First-principles data

Ca$_{2}$V$_{2}$O$_{7}$ in C2/m, O vacancy defect, multiplicity 2, Wyckoff letter c, fractional position 0, 0, 0.5 / r2SCAN with HSE06 band edges (remark: further charges may be stable) / number of unpaired electrons (q = +2) 0.00 / number of unpaired electrons (q = +1) 1 / number of unpaired electrons (q = 0) 0.00